DFT results

HSE06 gives the (100) surface of SrPt2GaGe (space group P4/nmm) (4.3 Å film) a theoretical bandgap energy of 0.0 eV.
optB88-vdW gives the (110) surface of Hf2Au3Cu (space group P4mm) (9.8 Å film) an electron work function of 4.7 eV.